Simulation summary

crystal  space group  method  remark  direction-averaged hole mass mh (harmonic mean) [m₀]
C2InKO6  R-3, No. 148  r²SCAN  doubtful  3.565